First-principles data

Q: What does DFT (PBEsol) give for Na3InI2Cl4 in P-1?
A: The conduction-band effective mass is 0.56 m₀.